crystal & symmetry & theory & bulk modulus [GPa] \\
\hline
PtAg3 & I4/mmm & EAM (force field) & 146 \\